DFT results

Calculations on SnRhRu₂Sc₄ in No. 166 with r2SCAN yield a λ at the reflectance dip of 530 nm and a R_min at the reflectivity dip of 39 %.
Calculations on KMnTiSe3 in P-1 with r2SCAN yield an electron density-of-states effective mass of 2.3 m0, an effective DOS Nc (T = 300 K) of 9e+19 per cm³, a gap to the next-higher conduction band in the same spin channel of 0.15 eV, an energy of the opposite-spin conduction band minimum above the CBM of 0.05 eV, a hole effective mass mh* of 5.4 m0 and a density-of-states mass md* for holes of 5.8 m0.
With r2SCAN, we obtain for Y2Ru2Al in C2/c an optical absorption per unit volume of a small spherical particle in water between 400 and 700 nm of 13 μm²/μm³ and an optical absorption per unit volume of a small spherical particle in water between 700 and 1350 nm of 4.4 μm²/μm³.
Calculations on Pt₂PdV in No. 123 with r2SCAN yield a Re εr at 633 nm wavelength of 10 and an ε2 at 633 nm of 42.